Computed values

Calculations on a neutral Ga antisite on the Sb site in GaBAsSb (Pmm2) (32-atom supercell, referenced to the pure elements) with DFT-PBEsol yield a formation energy E_f of -0.35 eV. Calculations on a neutral Hg antisite on the Zn site (site 4 of 4) in Hg₂Zn₄STe₅ (Cm) (36-atom supercell, referenced to the pure elements) with r²SCAN+D3(BJ) (remark: doubtful: it includes the strain energy of another functional's geometry) yield a formation energy E_f of 0.82 eV.